Computed values

Task: estimate the transition-state theory on r2SCAN+rVV10 result for the reaction Mo(PhEt)2 → Mo(PhEt)* + PhEt (Mo(PhEt)2 = bis(ethylbenzene)molybdenum) on F-terminated amorphous Al2O3 (7.2 F nm⁻²) (2.22 nm² periodic slab, gas held at 10 Pa) (remark: this method missed its lab check on sticking probabilities; a higher saddle may lie on the way; a lower path may exist; a structure isn't fully relaxed; one patch of a glass that a learned potential made; the saddle covers only part of the step; the slab has a lower form).
Answer: log10(net TOF / s⁻¹) at 150 °C, without competing reactions -15.8, log10(net TOF / s⁻¹) at 250 °C, without competing reactions -12.0, log10(net TOF / s⁻¹) at 350 °C, without competing reactions -10.0 and log10(net TOF / s⁻¹) at 450 °C, without competing reactions -8.6

Q: What does transition-state theory on r2SCAN+rVV10 give for the reaction [C4H9O3P]H* + Ru(EtCp)2 → [C4H9O3P]Ru(EtCp)* + EtCpH (Ru(EtCp)2 = bis(ethylcyclopentadienyl)ruthenium) at a full inhibitor layer of butylphosphonic acid (bound by BuPO3H2 → PC4H10O3* + H*; 2.8 per nm²) on wurtzite CoO(0001) with 5.7 bridging OH per nm² (a model of native cobalt oxide) (1.40 nm² periodic slab, gas held at 10 Pa) (remark: not checked against measurements; an unconfirmed saddle; the product can fall back, so it assumes a further step that takes 1 s; the separated products may be too high; with estimated vibrations)?
A: The log10(net TOF / s⁻¹) at 150 °C, without competing reactions is -18.3, the log10(net TOF / s⁻¹) at 250 °C, without competing reactions is -14.4 and the log10(net TOF / s⁻¹) at 350 °C, without competing reactions is -11.4.

Q: What does transition-state theory on optB88-vdW//r2SCAN+rVV10 give for the reaction Ru(tmm)(CO)3 → Ru(tmm)(CO)2* + CO (Ru(tmm)(CO)3 = tricarbonyl(trimethylenemethane)ruthenium) at a full inhibitor layer of butanethiol (bound by BuSH → C4H9S* + H*; 0.8 per nm²) on bare amorphous HfO2 (1.19 nm² cell, gas at 10 Pa) (remark: not checked against measurements; from a constrained structure, not a true saddle; one patch of a glass that a learned potential made; with estimated vibrations)?
A: The log10 of the rate constant from the adsorbed state in s⁻¹ at 250 °C is -7.8.

Task: estimate the optB88-vdW//r2SCAN+rVV10 result for the reaction O-H* + MoF6 → O-MoF5* + HF (with that O pulled off the surface in the product's settled form) on hydroxylated wurtzite ZnO(0001), with 5.6 bridging OH per nm² (1.08 nm² cell) (remark: r2SCAN+rVV10 missed its lab check on barriers; the polar slab has an unscreened field; the saddle may be that of another motion).
Answer: transition-state energy referenced to the reactants at infinite separation -2.05 eV and largest E_a from a path minimum 1.24 eV

Q: What does r2SCAN+rVV10 give for H2 adsorbed on Si(100)-(2×1), with one H on each dimer atom, carrying the product of Si-H* + MoCp2H2 → Si-MoH2(C5H5)* + CpH (1.18 nm² cell) (remark: not checked against measurements; the precursor's own reaction is doubtful)?
A: The adsorption energy of the intact molecule, negative when bound is -0.03 eV.

Q: What does transition-state theory on optB88-vdW//r2SCAN+rVV10 give for bis(ethylcyclopentadienyl)ruthenium adsorbed on a full inhibitor layer of (dimethylamino)trimethylsilane (bound by SiMe3(NMe2) → SiC5H14N* + ½ H2; 2.0 per nm²), less one molecule per cell, on pristine Rh(111) (lateral cell area: 0.99 nm²) (remark: not checked against measurements; crowded by its periodic images; its electronic state is in doubt; r2SCAN+rVV10's magnetism here may be an artefact; with estimated vibrations)?
A: The Arrhenius parameter E_a of molecular desorption at 250 °C is 1.11 eV, the decadic logarithm of the molecular desorption rate constant in s⁻¹ at 150 °C is 5.0, the decadic logarithm of the molecular desorption rate constant in s⁻¹ at 250 °C is 7.5 and the decadic logarithm of the molecular desorption rate constant in s⁻¹ at 350 °C is 9.2.

Q: What does r2SCAN+rVV10 give for (cyclopentadienyl)tris(dimethylamido)hafnium adsorbed on OH-terminated hexagonal La2O3(0001) at a coverage of 10.0 OH nm⁻² (lateral cell area: 1.20 nm²) (remark: includes a rearrangement of the surface; the slab has a lower form; the surface has many forms, and lower ones may exist)?
A: The supercell dipole moment change due to adsorption, positive when the positive end points to the vacuum is -0.52 e Å, the ΔE_ZPE of adsorption is 0.13 eV and the harmonic adsorption entropy at 250 °C and 1 bar is -290 J/(mol K).

Q: What does optB88-vdW//r2SCAN+rVV10 give for the reaction C3H10NSi* → CH3* + C2H7NSi* at a full inhibitor layer of hexamethyldisilazane (bound by SiMe3(NHSiMe3) → SiC3H10N* + SiC3H9*; 1.3 per nm²) on pristine Mo(110) (lateral cell area: 1.54 nm²) (remark: r2SCAN+rVV10 missed its lab check on layers' densities and losses; the products may lie far above their lowest places)?
A: The ΔE_rxn (adsorbed products) is -0.27 eV.

Task: estimate the r2SCAN+rVV10 result for the reaction Ru(EtCp)* + H2 → RuH* + EtCpH on amorphous MoO3 with 4.1 OH per nm² (a model of molybdenum's native oxide), carrying the product of O-H* + Ru(EtCp)2 → O-Ru(EtCp)* + EtCpH (lateral cell area: 1.46 nm²) (remark: not checked against measurements; one patch of a glass that a learned potential made).
Answer: reaction energy from the separated reactants to the separated products 2.25 eV

Task: estimate the rev-vdW-DF2//r2SCAN+rVV10 result for the reaction O-H* + Hf(MeCp)2Me(OMe) → O-Hf(MeCp)2(OMe)* + CH4 (Hf(MeCp)2Me(OMe) = methoxo(methyl)bis(methylcyclopentadienyl)hafnium) on dried a-SiO2 with strained, exposed Si sites and 1.4 free OH/nm² (lateral cell area: 1.45 nm²) (remark: r2SCAN+rVV10 missed its lab check on barriers; one patch of a glass that a learned potential made; the slab has a lower form).
Answer: activation energy from the adsorbed state 1.60 eV and transition-state energy referenced to the reactants at infinite separation -0.22 eV

Q: What does r2SCAN+rVV10 give for tricarbonyl(trimethylenemethane)ruthenium adsorbed on a full inhibitor layer of 1,2-ethanedithiol (bound by ethanedithiol → C2H5S2* + ½ H2; 3.2 per nm²) on pristine Ru(0001) (lateral cell area: 1.57 nm²)?
A: The minimum O(molecule)–H(inhibitor) distance is 2.46 Å, the height of the precursor Ru atom above the topmost heavy atom of the undisturbed layer is 3.2 Å and the net Bader charge of the adsorbed molecule is -0.05 e.

Task: estimate the transition-state theory on HSE06-D3(BJ)//r2SCAN+rVV10 result for H2 adsorbed on product state of O-H* + Mo(PhEt)2 → O-Mo(PhEt)(PhEt·H)* on a-Ta2O5 at 4.7 OH nm⁻² (1.27 nm² periodic slab, gas held at 10 Pa) (remark: not checked against measurements; includes a rearrangement of the surface; one patch of a glass that a learned potential made; the precursor's own reaction is doubtful; the slab has a lower form).
Answer: log10 of the equilibrium site occupancy (fraction of sites) by the intact molecule at 250 °C, neglecting reactions -6.7

Task: estimate the r2SCAN+rVV10 result for the reaction [C6H6N]* + Ru(chd)(CO)3 → [C6H6N]Ru(chd)(CO)2* + CO (Ru(chd)(CO)3 = tricarbonyl(1,3-cyclohexadiene)ruthenium) at a full inhibitor layer of aniline (bound by aniline → C6H6N* + ½ H2; 4.5 per nm²) on pristine TiN(100) (lateral cell area: 1.78 nm²) (remark: not checked against measurements; from a constrained structure, not a true saddle).
Answer: transition-state energy referenced to the reactants at infinite separation 4.30 eV and activation energy from the adsorbed state 4.80 eV

Q: What does r2SCAN+rVV10 give for dichlorodimethylsilane adsorbed on pristine Cu(111) (lateral cell area: 0.88 nm²)?
A: The shortest adsorbate–surface Cl–Cu distance (Cl of the adsorbate, Cu of the surface) is 3.00 Å and the net Bader charge of the adsorbed molecule is -0.02 e.

Task: estimate the transition-state theory on optB88-vdW//r2SCAN+rVV10 result for the reaction MoO2Cl2 → MoOCl2* + O* at a full inhibitor layer of (dimethylamino)trimethylsilane (bound by SiMe3(NMe2) → SiC5H14N* + ½ H2; 0.9 per nm²) on bare NiSi(010), in the setting Pnma, whose b is the shortest axis (1.13 nm² cell, gas at 10 Pa) (remark: not checked against measurements; from a constrained structure, not a true saddle; the product can fall back, so it assumes a further step that takes 1 s; the slab has a lower form; with estimated vibrations).
Answer: log10(net TOF / s⁻¹) at 250 °C, without competing reactions 2.7, log10(net TOF / s⁻¹) at 400 °C, without competing reactions 2.1 and log10(net TOF / s⁻¹) at 550 °C, without competing reactions 1.5

Q: What does transition-state theory on rev-vdW-DF2//r2SCAN+rVV10 give for the reaction CoCp(CO)2 → Co(C5H5)(CO)* + CO* (CoCp(CO)2 = dicarbonyl(cyclopentadienyl)cobalt) at a full inhibitor layer of (dimethylamino)trimethylsilane (bound by SiMe3(NMe2) → SiC5H14N* + ½ H2; 2.0 per nm²), less one molecule per cell, on pristine Co(0001) (1.47 nm² periodic slab, gas held at 10 Pa) (remark: not checked against measurements; with estimated vibrations)?
A: The Arrhenius E_a of the reaction from the adsorbed state at 250 °C is 0.23 eV, the log10 of the rate constant from the adsorbed state in s⁻¹ at 250 °C is 10.9, the log10(k_−1/s⁻¹) for the reverse step at 250 °C is 8.6 and the base-10 logarithm of the per-site forward rate in s⁻¹ at 250 °C, assuming no reverse reaction is 4.2.

Q: What does transition-state theory on rev-vdW-DF2//r2SCAN+rVV10 give for the reaction Mo(CO)6 → Mo(CO)5* + CO* on W(110) with a (2×1) overlayer of 0.5 ML O in threefold hollow sites (1.13 nm² periodic slab, gas held at 10 Pa) (remark: this method missed its lab check on sticking probabilities; a bond of the adsorbed molecule is much longer than in the gas; the product can fall back, so it assumes a further step that takes 1 s)?
A: The log10(net TOF / s⁻¹) at 150 °C, without competing reactions is -3.6, the log10(net TOF / s⁻¹) at 250 °C, without competing reactions is -5.7, the log10(net TOF / s⁻¹) at 350 °C, without competing reactions is -7.1 and the log10(net TOF / s⁻¹) at 450 °C, without competing reactions is -8.1.

Q: What does transition-state theory on optB88-vdW//r2SCAN+rVV10 give for the reaction HfCp(NMe2)3 → Hf(C5H5)(NMe2)2* + NMe2* (with further changes of bonds; HfCp(NMe2)3 = (cyclopentadienyl)tris(dimethylamido)hafnium) on amorphous InGaZnO4 with 6.9 OH per nm² (1.16 nm² cell, gas at 10 Pa) (remark: r2SCAN+rVV10 missed its lab check on sticking probabilities; a lower path may exist; crowded by its periodic images; one patch of a glass that a learned potential made; the slab has a lower form; with estimated vibrations)?
A: The log10 of the rate constant from the adsorbed state in s⁻¹ at 250 °C is 3.5.

Task: estimate the transition-state theory on rev-vdW-DF2//r2SCAN+rVV10 result for the reaction O-H* + Ru(EtCp)(dmpd) → O-Ru(EtCp)* + Hdmpd (Ru(EtCp)(dmpd) = (2,4-dimethylpentadienyl)(ethylcyclopentadienyl)ruthenium) on a-WO3 surface (4.1 OH nm⁻²) representing the native oxide of tungsten (1.46 nm² periodic slab, gas held at 10 Pa) (remark: this method missed its lab check on sticking probabilities; a lower path may exist; one patch of a glass that a learned potential made; the saddle may be that of another motion).
Answer: Arrhenius E_a of the reaction from the adsorbed state at 250 °C 0.25 eV, log10 of the rate constant from the adsorbed state in s⁻¹ at 250 °C 10.5, log10(k_−1/s⁻¹) for the reverse step at 250 °C 10.3 and log10 of the reaction probability at 250 °C -1.3

Task: estimate the HSE06-D3(BJ)//r2SCAN+rVV10 result for the reaction N-H* + MoO2Br2 → N-MoO2Br* + HBr on AlN(0001) with three NH2 and one NH3 per four surface Al atoms (lateral cell area: 1.00 nm²) (remark: not checked against measurements; the polar slab has an unscreened field).
Answer: energy of the separated products relative to the separated reactants, with surface annealing -0.52 eV

Q: What does transition-state theory on optB88-vdW//r2SCAN+rVV10 give for the reaction MoO2(acac)2 → MoO(acac)2* + O* (MoO2(acac)2 = bis(acetylacetonato)dioxomolybdenum) on pristine Pt(111) (1.67 nm² periodic slab, gas held at 10 Pa) (remark: r2SCAN+rVV10 missed its lab check on sticking probabilities; a higher saddle may lie on the way; an unconfirmed saddle; its electronic state is in doubt; with estimated vibrations)?
A: The log10 of the rate constant from the adsorbed state in s⁻¹ at 250 °C is 5.2.

Q: What does optB88-vdW//r2SCAN+rVV10 give for the reaction N-H* + Ni(dmap)2 → N-Ni(dmap)* + Hdmap (Ni(dmap)2 = bis(1-dimethylamino-2-propoxo)nickel) on amorphous Si3N4 with 4.3×10¹⁴ cm⁻² NH2 and 4.3×10¹⁴ cm⁻² NH (lateral cell area: 2.33 nm²) (remark: r2SCAN+rVV10 missed its lab check on barriers; a structure isn't fully relaxed; its edge-sharing tetrahedra may be unusually reactive; its electronic state is in doubt; one patch of a glass that a learned potential made; the slab has a lower form)?
A: The transition-state energy referenced to the reactants at infinite separation is -0.21 eV.

Task: estimate the RPBE//r2SCAN+rVV10 result for the reaction Ru(chd)(CO)3 → Ru(chd)(CO)2* + CO (Ru(chd)(CO)3 = tricarbonyl(1,3-cyclohexadiene)ruthenium) on disordered RuO2 layer on Ru(0001), with 3.8 OH per nm² (a model of ruthenium's native oxide) (1.57 nm² cell) (remark: r2SCAN+rVV10 missed its lab check on barriers; a lower, reacted state exists; a structure isn't fully relaxed; its electronic state is in doubt; one patch of a glass that a learned potential made; other bonds change too).
Answer: activation energy from the adsorbed state 1.06 eV

Task: estimate the transition-state theory on HSE06-D3(BJ)//r2SCAN+rVV10 result for the reaction O-H* + Hf(OtBu)4 → O-Hf(OtBu)3* + tBuOH (Hf(OtBu)4 = tetrakis(tert-butoxo)hafnium) on OH-terminated 4H-SiC(0001) (one OH per surface Si atom) (1.80 nm² periodic slab, gas held at 10 Pa) (remark: r2SCAN+rVV10 missed its lab check on sticking probabilities; on the hexagonally stacked one of this polytype's two terraces).
Answer: Arrhenius E_a of the reaction from the adsorbed state at 250 °C 0.53 eV, log10 of the rate constant from the adsorbed state in s⁻¹ at 250 °C 3.2, log10(k_−1/s⁻¹) for the reverse step at 250 °C 3.4 and log10 of the reaction probability at 250 °C -8.6

Task: estimate the optB88-vdW//r2SCAN+rVV10 result for the reaction Mo(CO)6 → Mo(CO)5* + CO on rutile SnO2(110) bearing 4.7 on-top (terminal) OH and 4.7 bridging OH per square nanometre (lateral cell area: 1.29 nm²) (remark: r2SCAN+rVV10 missed its lab check on barriers; sensitive to the slab's thickness).
Answer: activation energy from the adsorbed state 1.16 eV and transition-state energy referenced to the reactants at infinite separation 0.65 eV

Task: estimate the transition-state theory on rev-vdW-DF2//r2SCAN+rVV10 result for the reaction HfCp(NMe2)3 → Hf(C5H5)(NMe2)2* + NMe2* (HfCp(NMe2)3 = (cyclopentadienyl)tris(dimethylamido)hafnium) on distorted cubic TaN(100), bare (1.54 nm² periodic slab, gas held at 10 Pa) (remark: this method missed its lab check on sticking probabilities; a structure isn't fully relaxed; includes a rearrangement of the surface; its electronic state is in doubt; the ideal slab's distortion is peculiar to this cell).
Answer: Arrhenius E_a of the reaction from the adsorbed state at 250 °C 0.54 eV and log10 of the rate constant from the adsorbed state in s⁻¹ at 250 °C 8.1